HISS run on FrYS2 (francium yttrium sulfide) in R-3m, No. 166 finished: volume = 29.6 Å³ per atom
HSE06 run on Sr2CaGeTe4 in P2/m finished: volume = 33.6 Å³ per atom
r2SCAN+rVV10 run on CoTe in P4/nmm finished: volume = 20.8 Å³ per atom
r²SCAN run on BiAs7Se12 in Pm finished: volume = 26.9 Å³ per atom
r²SCAN run on Al1 B1 Ga2 N8 Sc4 in P1, No. 1 finished: volume = 11.0 Å³ per atom
MACE-MPA-0 (machine-learned potential) run on Sc2Co3Au4 in Fmmm finished: volume = 16.0 Å³ per atom
r²SCAN run on HfTi2Sb (hafnium titanium antimonide) in Cmcm, No. 63 finished: volume = 19.5 Å³ per atom
MACE-MPA-0 (machine-learned potential) run on Ni7RuSi12 in C222 finished: volume = 12.7 Å³ per atom